Calculated properties

Crystal  Symmetry  System  Theory  Result
ordered Ba$_{1.5}$Sr$_{1.5}$SbN  P6$_{3}$/mmc  -  BSE on r2SCAN  linear dichroism in N K-edge XAS 0.56 Mb; E$_{CBM}$ − E$_{peak}$ for the first N K-edge XANES peak (BSE) -1.2 eV
ZrGe  Pnma  -  DFT-r2SCAN  phonon-limited resistivity at 300 K along the most conductive direction (r2SCAN, with any spin-orbit correction) 25.02 uOhm cm
DyO$_{6}$SbSn  P312  (10-11) face  DFT-r2SCAN  E$_{surf}$ 1.23 J/m²
NbFe3Ni12  P4/mmm  -  DFT-r2SCAN  bulk modulus 217 GPa